Computed values

tetragonal SrTiO3 (I4/mcm, #140), La_Sr center, 1 out of 8 by LDA+U (remark: doubtful) -> net μ_spin per cell 0.434 Bohr magnetons, largest single-site spin moment (m_max) 0.056 Bohr magnetons
Mg2TaN3 (C2/m), Sn substituting for Ta, 1 in 6 by optB86b-vdW (remark: doubtful: it includes the strain energy of another functional's geometry) -> substitution energy 5.6 eV
PtPd9Au2 (P4/mmm, #123), In_Pd center (site 2 of 4), 1 out of 18 by DFT-HSE06 (remark: doubtful: the cells may differ in a second way, such as a distortion that only some of them made, so their differences needn't come from the stated change) -> DOS near E_F (about ±0.4 eV) 0.811 states/eV per atom
Ca2RuIrO6 (C2/m, #12) by DFT-r2SCAN -> ρ 6.882 g/cm3, ⟨d_NN⟩ 2.069 angstrom, lattice constant a 9.809 angstrom, lattice constant b 3.160 angstrom, unit-cell parameter c 7.308 angstrom, angle β between the conventional lattice vectors a and c 90.06 deg
Ti4ZnInO2 (P-6m2, #187) by DFT-HSE06 -> DOS near E_F (about ±0.4 eV) 0.482 states/eV per atom
YSc3Ni4(10-10) surface (R-3m, #166), 6.4 Å thick layer by GAM (remark: doubtful: it includes the strain energy of another functional's geometry) -> specific surface energy 1.7 J/m²
Cd3HgZn3Te7 (R3m, #160), Al_Zn center (site 1 of 3), 1 out of 9 by DFT-HSE06 -> calculated widest gap in the density of states around E_F 0.720 eV, calculated HOMO-LUMO energy gap ΔE_HL 0.000 eV
Ni4Pd (Immm, #71) by DFT-PBEsol -> volume per atom 11 Å3/atom
Pt5S5Se4Te (P3m1, #156) by GFN1-xTB (tight binding) -> DOS near E_F (about ±0.4 eV) 0.268 states/eV per atom
A15 Mo3Ir, Hf_Mo center, 1 out of 24 by DFT-r2SCAN -> DOS near E_F (about ±0.4 eV) 1.036 states/eV per atom
YCoIr4 (Cmmm) by DFT-PBEsol (remark: doubtful: the cell and its end members may not have kept one structure) -> excess enthalpy over a mechanical mixture of P6/mmm YCo5 and P6/mmm YIr5 -48.73 meV atom⁻¹
MnGa2 (P4/mmm, #123), Mo_Mn center, 12.5% Mo-doped by PBEsol+DMFT -> max. long-lived d moment (PM state) 2.130 Bohr magnetons, max. d-shell μ_inst 2.689 Bohr magnetons
Al8P5Sb3 (Amm2, #38), V_P× center (site 1 of 4), 32-atom simulation cell by rSCAN -> net μ_spin per cell 1 Bohr magnetons, largest single-site spin moment (m_max) 0.084 Bohr magnetons
CdI2-type CaI2 by MACE-MPA-0+D3(BJ) (machine-learned potential) -> volume per atom 40 Å3/atom
V3S4 (C2/m), (110) surface, 6.1 Å film by PBEsol+SOC (remark: not the ground state) -> specific surface energy 1.1 J/m²
LaRuGe (P4/nmm, #129) by rev-vdW-DF2 -> DOS near E_F (about ±0.4 eV) 0.699 states/eV per atom
In5S7(110) surface (C2/m, #12), 3.6 Å thick layer by DFT-HSE06 (remark: doubtful: it includes the strain energy of another functional's geometry) -> specific surface energy 0.3 J/m²
CaIn2As2O7 (R32, #155) by DFT-PBEsol -> lattice constant a 5.394 angstrom, unit-cell parameter c 24.97 angstrom
Cd4AsSe2I(100) surface (I-42m, #121), 6.2 Å thick layer by DFT-PBEsol -> specific surface energy 0.4 J/m²
Pt4Cu2Al9 (P3m1, #156) by r2SCAN+D3(BJ)-ATM+SOC -> DOS near E_F (about ±0.4 eV) 0.186 states/eV per atom
FeRh5Ga4(110) surface (P4/mmm, #123), 8.4 Å thick layer by DFT-r2SCAN -> specific surface energy 1.6 J/m²
Ba3NiO4 (R-3c, #167), Na_Ba center, 1 out of 12 by r2SCAN+rVV10 -> substitution energy 3.4 eV
ScRu2RhGa4 (R-3m, #166) by rev-vdW-DF2 -> DOS near E_F (about ±0.4 eV) 0.378 states/eV per atom
YSc4N5(100) surface (I4/m, #87), 14.4 Å thick layer by DFT (LDA) (remark: doubtful: it includes the strain energy of another functional's geometry) -> specific surface energy 1.9 J/m²
BaTiPt(100) surface (P4/nmm, #129), 11.3 Å thick layer by r2SCAN+SOC (remark: doubtful: it includes the strain energy of another functional's geometry) -> specific surface energy 1.0 J/m²
hcp Ba(10-10) surface (P63/mmc, #194), 11.3 Å thick layer by DFT (LDA) -> DOS near E_F (about ±0.2 eV) 1.611 states/eV per atom
BaOsF6 (R-3m, #166), Sr_Ba center, 1 out of 4 by Hartree-Fock (remark: doubtful) -> calculated widest gap in the density of states around E_F 12.78 eV
Pt9CuZn2 (P4/mmm, #123) by PET-OMAD-S (machine-learned potential) -> C44 94.63 GPa, ν_H 0.354
Pb4CdS5 (Immm), neutral Pb vacancy (site 2 of 2), 30-atom cell, from the pure elements by DFT (LDA) (remark: doubtful: it includes the strain energy of another functional's geometry) -> ΔE_f 2.6 eV
MgIr2In (Fm-3m, #225) by DFT (LDA) -> DOS near E_F (about ±0.4 eV) 0.383 states/eV per atom
HfRh6Si4 (P-6m2, #187) by r2SCAN+rVV10 -> DOS near E_F (about ±0.4 eV) 0.380 states/eV per atom
Co2AgCu(11-20) surface (R3m, #160), 6.5 Å thick layer by DFT-HSE06 -> DOS near E_F (about ±0.2 eV) 0.200 states/eV per atom, spin polarization around the Fermi energy 5.34 %, largest single-site spin moment (m_max) 2.163 Bohr magnetons